[RPBE//r2SCAN+rVV10] otherwise H-covered (11-20) surface of 4H-SiC, reaction SiH3* → SiH3(g) (desorption of a radical) at a surface Si atom, neighbouring C site occupied by H, cell area 1.07 nm² (remark: not checked against measurements): E_desorption = 2.52 eV
[rev-vdW-DF2//r2SCAN+rVV10] otherwise clean GaAs(111)A-2×2, reaction CH3* → CH3(g) (desorption of a radical) at a surface Ga atom, nothing adsorbed on one neighboring As, simulation cell of 1.66 nm² (remark: not checked against measurements): E_desorption = 1.68 eV